DFT results

monoclinic AgMgGaTe3 [Cm, No. 8] | HSE06+SOC | ni(600 K): 2.3e+15 cm⁻³ | ni(900 K): 1.3e+17 cm⁻³